DFT results

hexagonal Pd-Au-In compound Pd2Au3In3 in P-62m, no. 189, (0001)-oriented surface | RPBE | specific surface energy: 0.57 J m-2
rock-salt MgS in Fm-3m | HSE06+D3 | magnetization M: 0.00 μB/atom
orthorhombic Rb2Al2Sb3 (rubidium aluminum antimonide) in Pbca, no. 61 | r2SCAN+rVV10 | formation energy from the elements: -0.28 eV per atom
rhombohedral Sc3MoO6 (scandium molybdenum oxide) in R-3, no. 148 | r2SCAN+U+rVV10 | magnetization M: 0.00 μB/atom
triclinic ordered CuIn0.5Al0.5SeS in P1, no. 1 | r²SCAN | ρ_calc: 4.78 g/cm³ | E_hull (compound itself excluded from the hull): 42 meV per atom | atomization energy per atom: 3.82 eV per atom
cubic Sc-Tc-Ga compound Sc4TcGa in F-43m, no. 216 | r²SCAN | average surface energy γ_avg of the Wulff particle: 1.43 J m-2 | flatness of the crystal's equilibrium form: 1 | particle elongation (Gibbs–Wulff construction): 1 | sphericity of the equilibrium crystal shape: 0.98 | formation energy E_f of 5 nm NPs: -0.107 eV per atom
InSn3Sb in P21/m | r2SCAN+rVV10 | bulk modulus K: 48 GPa
monoclinic ordered W0.875Mo0.125Si2O6 in C2, no. 5 | r2SCAN+U | ρ_calc: 4.86 g/cm³ | E_hull (compound itself excluded from the hull): 92 meV per atom
inverse perovskite Sr3GeO in Pnma, no. 62 | r²SCAN | rigidity modulus: 36 GPa | Young's modulus E: 86 GPa
orthorhombic Ti2CuSi4 (titanium copper silicide) in Cmcm, no. 63 | r²SCAN | bulk modulus K: 140 GPa
InSbTe3 in R3m | r2SCAN+rVV10 | ρ_calc: 6.40 g/cm³ | E_hull (compound itself excluded from the hull): 15 meV per atom | atomization energy per atom: 2.85 eV per atom
Ta2MoC3 in Immm, (130) surface | r²SCAN | vacuum work function: 3.92 eV